Calculations on the Ge(Si) defect in CaMnFeSi₂ (I4̄m2) (x_Ge = 25%) with GGA-PBEsol yield a density of electronic states g(E) within roughly 0.4 eV on either side of the Fermi level of 0.630 states/eV per atom, a spin polarisation of the electronic states near the Fermi level of -30.39 %, a net μ_spin per cell of 6.092 Bohr magnetons and a largest local spin magnetic moment μ_spin of 2.012 Bohr magnetons.